First-principles data

hexagonal Hf3Zr3ZnSb2 (space group P-62m, hexagonal) by r2SCAN meta-GGA => interband ε2 averaged over 800–2500 nm 27
orthorhombic IrAl3 (space group Cmcm, orthorhombic) by r2SCAN meta-GGA => interband ε2 averaged over 800–2500 nm 15